Calculated properties

According to r2SCAN+rVV10, MgCd3Sb2As6 (space group P1, No. 1) has a net moment of 0.00 μB per atom. At the r2SCAN level, Cu2CdSiP4 (space group Pc, No. 7) shows a net moment of 0.00 μB per atom. According to r2SCAN, V5C2 (space group C2/c) has a net moment of 0.00 μB per atom. At the r2SCAN level, Ni2Be intermetallic (space group I4/mmm, No. 139) (remark: the magnetic order is undecided) shows a net moment of 0.00 μB per atom. At the r2SCAN+rVV10 level, NF3 (space group P-1, No. 2) shows a net moment of 0.00 μB per atom. According to r2SCAN, CaPr3Ni4 intermetallic (space group P-6m2, No. 187) (remark: 4f moments left out; the magnetic order is undecided) has a net moment of 0.00 μB per atom. According to r2SCAN+rVV10, Li2In2TeS3 (space group C2, No. 5) has a net moment of 0.00 μB per atom. At the r2SCAN+rVV10 level, Pt2Te3 (platinum telluride) (space group R-3m, No. 166) shows a net moment of 0.00 μB per atom.